Calculated properties

Crystal & Space group & Functional & Magnetic moment per atom [Bohr magnetons per atom] \\
\hline
Y$_{4}$RuCd & F-43m, no. 216 & r2SCAN & 0.00 \\
kesterite-type Cu$_{2}$ZnGeSe$_{4}$ & - & r²SCAN+rVV10 & 0.00 \\